Within r2SCAN, Al_Ga⁰ (site 4 of 5) in Al2Ga5P4Sb3 (Cm) (42-atom cell, μi = μi(pure element)) is found to have a formation enthalpy of -0.1 eV.